We ran r2SCAN+rVV10 on a slab model of the orthorhombic Pca21 HfO2 (011) surface (free-standing, 8 cation layers) (polar axis: c, adsorbed HCl: 3 per face, cell area: 37 Å²) (remark: not checked against measurements; includes the effect of the field from its faces' net charge; it may have no barrier to the lower form; only metastable) and found that its excess stress per surface in the direction of the 5.22 Å cell edge (positive values tensile) is -2.05 N/m, its excess in-plane normal force per unit width per face perpendicular to the 5.22 Å cell edge (positive in tension) is -2.86 N/m and its abs. excess shear stress (per face, along the 5.22 Å cell axis) is 0.36 N/m.